formula & symmetry & method & formation enthalpy [eV atom⁻¹] \\
\hline
Hf$_{2}$ZrFe & Cmc2$_{1}$, no. 36 & DFT-PBEsol & -0.15 \\
CaPbBi$_{2}$As$_{2}$O$_{12}$ & C2, no. 5 & MACE-MPA-0 (machine-learned potential) & -1.47 \\